formula  symmetry  case  method  remark  surface energy σ [J m-2]
Na3RuH7  P42/mnm  (001) slab  r²SCAN  -  0.42
Pd4Cu5Al  P-1  (02-1) slab  r²SCAN  -  1.56
W3MnB4  Pmm2  (111) surface  r²SCAN  -  2.55
Sc3BO6  Cmc21  (111) slab  r2SCAN+rVV10  -  1.43
Ga2O3  Pbcn  (210) surface  r²SCAN  -  1.17
Dy6Ni2Ga  Immm  (110) slab, spin-restricted  r²SCAN  -  1.15
TiCo3Ga2  P-3m1  (10-14) slab  r²SCAN  -  2.01
HfZr4O  C2/c  (010) slab  r²SCAN  -  1.91
GdCo3B2  P6/mmm  (11-22) slab  r²SCAN  -  2.37
LaHf2F11  Ibam  (112) surface  r2SCAN+rVV10  perhaps lowered by a distortion  0.62
tolovkite (IrSbS)  -  (211) slab  r²SCAN  may be polar  1.57
HgSnAs2  I-42d  (001) slab  r2SCAN+rVV10  -  0.61
Ag2CdGeS4  Pmn21  (120) surface  r2SCAN+rVV10  perhaps lowered by a distortion  0.37
ScTi4N4  I4/m  (001) surface  r²SCAN  -  1.58
GdPdSi3  I4mm  (110) slab  r2SCAN+rVV10  -  1.30
Ca5Ag2Bi  I4/mcm  (001) slab  r²SCAN  -  0.54